Calculated properties

When Nb on Hf's site next to interstitial H in monoclinic HfO2 (P21/c) (charge +1, spin 1/2, about C1 symmetry, nucleus: Hf with 7 O at 2.04 to 2.24 Å, 3.41 Å from the atom with the most spin) is calculated with HSE06 (remark: hardly checked against measurements for such a metal; the isotropic part lacks core polarization), the isotropic hyperfine coupling constant of ¹⁷⁷Hf is 8.19 MHz and the ¹⁷⁷Hf anisotropic hyperfine parameter b (A∥ = a + 2b) is 0.25 MHz.